Simulation summary

Mg2NbMoO6 (R3, rhombohedral) was studied in HSE06 hybrid DFT, where its calculated band gap Eg equals 2.52 eV.